DFT (r2SCAN) gives Ca2AgAu6 (space group P-3m1) a d_NN(Ag–Au) of 2.72 Å and a d_NN(Ca–Au) of 3.12 Å.
DFT (r2SCAN) gives tetragonal SrAg2SnSi (space group I4mm) a d_NN(Ag–Si) of 2.60 Å, a d_NN(Sn–Si) of 2.60 Å and a d_NN(Sr–Ag) of 3.44 Å.
DFT (r2SCAN) gives triclinic RbPbO2 (space group P-1) a d_NN(Pb–O) of 2.14 Å and a d_NN(Rb–O) of 2.81 Å.
DFT (r2SCAN) predicts that tetragonal Ni12IrGe3 (space group P4/mmm) has a d_NN(Ni–Ge) of 2.49 Å, a Ni–Ni nearest-neighbor distance of 2.50 Å and a d_NN(Ni–Ir) of 2.51 Å.
DFT (r2SCAN) predicts that tetragonal Mn2NiZn (space group P4mm) has a d_NN(Ni–Zn) of 2.51 Å, a d_NN(Mn–Ni) of 2.55 Å and a Mn–Mn nearest-neighbor distance of 2.58 Å.
DFT (r2SCAN) gives orthorhombic Sc3Zr2Zn3 (space group Immm) a d_NN(Sc–Zn) of 2.80 Å and a d_NN(Zr–Zn) of 2.88 Å.
r2SCAN+rVV10 gives tetragonal La2AgSb4 (space group P-4m2) a d_NN(Ag–Sb) of 2.71 Å, a Sb–Sb nearest-neighbor distance of 3.17 Å and a d_NN(La–Sb) of 3.30 Å.
DFT (r2SCAN) predicts that trigonal Ac3Mg2TcO9 (space group P-3m1) has a d_NN(Tc–O) of 1.95 Å, a d_NN(Mg–O) of 2.00 Å and a d_NN(Ac–O) of 2.64 Å.
DFT (r2SCAN) predicts that LiLu2Se3 (space group Immm) has a d_NN(Li–Se) of 2.77 Å and a d_NN(Lu–Se) of 2.78 Å.
r2SCAN+rVV10 predicts that monoclinic Tl3In2GaI6 (space group C2/m) has a d_NN(Ga–I) of 3.28 Å, a d_NN(In–I) of 3.41 Å and a d_NN(Tl–I) of 3.44 Å.
r2SCAN+rVV10 predicts that orthorhombic Ba3PBr2 (space group Fddd) has a d_NN(Ba–P) of 3.14 Å and a d_NN(Ba–Br) of 3.30 Å.
DFT (r2SCAN) gives tetragonal RbNaTcO4 (space group I-4) a d_NN(Tc–O) of 1.77 Å, a d_NN(Na–O) of 2.28 Å and a d_NN(Rb–O) of 2.87 Å.